With DFT (PBEsol), we obtain for YSc₂In₂N₅ in R-3m, rhombohedral (+1.6% biaxial strain in the (0001) plane) a theoretical minimum direct band gap of 1.246 eV. Calculations on ordered W₀.₅Mo₀.₅Se₁.₇₅Te₀.₂₅ in P3m1, trigonal (+2% biaxial strain in the (0001) plane) with HSE06@PBE yield a theoretical minimum direct band gap of 1.632 eV. With HSEsol, we obtain for Ba2AlNbO6 in P4/mmm (on the lattice of Ba2FeNbO6) a theoretical minimum direct band gap of 2.146 eV. Calculations on potassium niobate in Pm-3m, cubic (on the lattice of AgNbO3) with GW (G0W0 from PBE) yield a theoretical minimum direct band gap of 3.276 eV.